Calculated properties

At the r²SCAN+rVV10 level, RbClF (space group #123) shows a ΔHf of -1.99 eV/atom.